{"formula": "orthorhombic Ca2SnO4", "sg": "Pbam", "xc": "HSE06 with spin-orbit coupling where it matters, over all directions", "conduction-band effective mass [m0]": 0.39}
{"formula": "monoclinic Sr2GaSbO6", "sg": "C2/m", "xc": "r2SCAN+rVV10", "conduction-band effective mass [m0]": 0.32}